Crystal & Space group & Method & Computed energy band gap [eV] \\
\hline
ordered ScAs0.25P0.25Sb0.5 & P4/mmm, tetragonal & hybrid DFT (HSE06) & 0.00 \\